crystal; symmetry; case; theory; average distance between Ta and its 5 nearest neighbours [angstrom]; average distance between Nb and its 5 nearest neighbours [angstrom]
monoclinic TaNbPSbS₂; No. 8; superlattice with 1/1 periodicity; PBE; 2.532; 2.519